DFT results

| Compound | Space group | System | Theory | Remark | Result | measured |
|---|---|---|---|---|---|---|
| AlFeY | #74 | - | r²SCAN | - | incompressibility 82 GPa | - |
| Li2Cs2GeO4 | #2 | - | HSE06 | - | calculated band gap Eg 5.32 eV | - |
| MoBi2O6 | #64 | (111)-oriented surface | r²SCAN | perhaps lowered by a distortion | surface energy γ 0.54 J/m² | - |
| L12 FeNi3 | Pm-3m | (111) surface | PET-MAD | - | adsorption energy of intact H2 from a machine-learned potential, with geometries optimized by the same potential -0.85 eV | - |
| TiNiTeO6 | #102 | - | r²SCAN+U | - | magnetic moment 0.00 μB/atom | - |
| Ba2MgTeO6 | Fm-3m | - | r²SCAN | - | mass density 6.44 g/cm3; formation energy with respect to competing phases -77 meV per atom; cohesive energy 5.03 eV atom⁻¹ | - |
| C20H19O4NS | #1 | - | HSE06 | - | calculated band gap Eg 3.39 eV | - |
| Ga2Cd3Se6 | #146 | - | HSE06 | - | calculated direct band gap 1.86 eV; calculated SOC-corrected band gap 1.72 eV | - |
| alpha-BeH2 | #72 | - | r²SCAN | - | mass density 0.78 g/cm3; cohesive energy 2.91 eV atom⁻¹ | BeH2 (amorphous): density = 0.65 g/cm³ (298 K) |
| Fe4Cu3NdO12 | #204 | - | r²SCAN+U | 4f moments left out | maximum atomic magnetic moment μ_max 3.91 Bohr magnetons; μ_0M_s 0.00 T; E(lowest non-FM order) − E(FM) -192 meV per magnetic atom | - |
| RbAlP | P-3m1 | (01-13) surface | r²SCAN | - | surface energy γ 0.24 J/m² | - |
| Fe4TaHf | #164 | - | PBEsol+DMFT at 600 K with a fixed double counting | - | minimum of the magnetic-ion character at the VBM and at the CBM (DMFT, 0 if gapless or if the gap is set by a wide band) 0.00 %; DMFT average long-lived local moment per Fe atom 0.77 Bohr magnetons | - |
| Ga2MgPbN4 | #121 | (213)-oriented surface | r²SCAN | may be polar | surface energy γ 1.69 J/m² | - |
| Ti8O13 | #148 | - | the RPA on the bulk modulus (on r²SCAN's orbitals) | - | bulk modulus K calculated within the RPA 180 GPa | - |
| Be3ZnSe4 | #215 | - | G0W0 with the Wannier-Mott model (from r²SCAN) | with the binding by the Wannier-Mott model | calculated optical energy gap from BSE on top of G0W0 4.14 eV; lowest direct exciton energy (G0W0+BSE) 4.14 eV | - |
| Pt2Bi2O7 pyrochlore | - | - | HSE06 | - | magnetic moment 0.00 μB/atom | - |
| Na2CsF3 | #71 | - | HSE06 | - | calculated direct band gap 7.83 eV | - |
| ordered ZnSnAs0.5P1.5 | #5 | (11-1)-oriented surface | r²SCAN | - | surface energy γ 0.78 J/m² | - |
| RbVF3 | Pm-3m | - | r²SCAN+U | not an altermagnet | current spin polarization along the optimal direction 0.00 %; max. AM spin splitting 0.00 eV; average altermagnetic spin splitting 0.000 eV | - |
| scheelite-type MoSrO4 | #88 | - | G0W0 with the Bethe-Salpeter equation (from r²SCAN) | - | calculated optical energy gap from BSE on top of G0W0 4.41 eV; lowest direct exciton energy (G0W0+BSE) 4.41 eV; calculated excitonic binding energy entering the optical bandgap 1.81 eV | - |
| rock-salt HfC | #225 | - | derived from VASP (r²SCAN) and from the RPA on formation and cohesion (on r²SCAN's orbitals) | - | absolute deviation of the functional's formation energy E_f from the RPA value 0.057 eV atom⁻¹ | - |
| BaSi7N10 | Pc | - | r²SCAN | - | mass density 3.69 g/cm3; formation energy with respect to competing phases -23 meV per atom; cohesive energy 5.93 eV atom⁻¹ | - |
| Ba2NBr | #166 | - | r²SCAN | - | magnetic moment 0.00 μB/atom | - |
| U2AsN2 | #164 | - | r²SCAN | - | mass density 11.07 g/cm3; formation energy with respect to competing phases -70 meV per atom; cohesive energy 6.25 eV atom⁻¹; density of states at the Fermi level 0.42 per eV per atom | - |
| KY5S8 | C2/m | (20-1) surface | r²SCAN | - | ionization energy 5.07 eV | - |
| CaCs2Br4 | #139 | - | r²SCAN+rVV10 | - | mass density 3.68 g/cm3; formation energy with respect to competing phases 8 meV per atom; cohesive energy 3.58 eV atom⁻¹ | - |
| LiZnP | F-43m | - | AFQMC on cohesion (with the RPA's size correction) | - | auxiliary-field QMC cohesive energy E_coh 2.83 eV atom⁻¹; correlation fraction of the cohesive energy (E_coh^corr/E_coh) 46 % | - |
| ordered Hf0.5Ti0.5C | #166 | - | r²SCAN | - | volume per atom 11.3 A^3/atom | - |
| GaFe5 | #65 | - | r²SCAN | - | volume per atom 12.1 A^3/atom | - |
| delta-Mn2GeO4 | - | (101)-oriented surface | r²SCAN+U | - | surface energy γ 1.01 J/m² | - |
| Cu9Mn3Sc2As7 | #174 | (11-20)-oriented surface | r²SCAN | - | surface energy γ 0.87 J/m² | - |
| Gd2MoO6 | C2/c | - | r²SCAN | - | incompressibility 119 GPa | - |